Computed values

formula & symmetry & system & functional & remark & result \\
\hline
BaSnP2O8 & C2/m & +2.4% uniaxial strain along [001] & r2SCAN+D3(BJ)-ATM & - & E(ε) − E(0) 2.783 meV atom⁻¹; uniaxial stress (tension positive) 2.639 GPa \\
SnGe₃O₈ & #3 & +2% uniaxial strain along [001] & r²SCAN & - & E(ε) − E(0) 3.946 meV atom⁻¹; uniaxial stress (tension positive) 6.685 GPa \\
Nb₂TaK₃O₉ & #38 & +4.5% biaxial strain in the (100) plane, other dimensions held & r²SCAN & - & E(ε) − E(0) 31.47 meV atom⁻¹; avg. in-plane stress (+ = tension) 7.319 GPa \\
ThCN & #12 & +2% biaxial strain in the (100) plane, other dimensions held & r²SCAN & - & E(ε) − E(0) 10.28 meV atom⁻¹; avg. in-plane stress (+ = tension) 4.518 GPa \\
Sc2S3 & C2/m & +0.5% uniaxial strain along [010] & PBE & - & E(ε) − E(0) 0.152 meV atom⁻¹; uniaxial stress (tension positive) 0.554 GPa \\
cesium hexafluorotitanate(IV) & #164 & -0.75% biaxial strain in the (0001) plane & PET-OMat-S+D3(BJ) (machine-learned potential) & - & E(ε) − E(0) 0.385 meV atom⁻¹; avg. in-plane stress (+ = tension) -0.448 GPa \\
Al₂PAs & #8 & +0.8% biaxial strain in the (001) plane & PET-OMat-S (machine-learned potential) & - & E(ε) − E(0) 1.509 meV atom⁻¹; avg. in-plane stress (+ = tension) 1.323 GPa \\
HgZnSe2 & R3m & +0.8% biaxial strain in the (11-20) plane & PET-MAD-S 1.6 (machine-learned potential) & - & E(ε) − E(0) 1.062 meV atom⁻¹; avg. in-plane stress (+ = tension) 0.765 GPa \\
arsenopyrite (iron arsenide sulfide) & - & -1% biaxial strain in the (100) plane & PET-OMat-S (machine-learned potential) & - & E(ε) − E(0) 3.630 meV atom⁻¹; avg. in-plane stress (+ = tension) -4.077 GPa \\
lanthanum tritelluride & - & ultrathin sheet, -0.5% biaxial strain in its plane & PBE & - & E(ε) − E(0) 0.517 meV atom⁻¹; mean normal membrane stress (tension positive) -0.866 N/m \\
cubic caesium lead fluoride & - & +2% biaxial strain in the (001) plane & PBE & - & E(ε) − E(0) 4.333 meV atom⁻¹; avg. in-plane stress (+ = tension) 1.600 GPa \\
m-hafnium(IV) oxide & - & +4.5% biaxial strain in the (001) plane & PBEsol & doubtful & E(ε) − E(0) 56.73 meV atom⁻¹ \\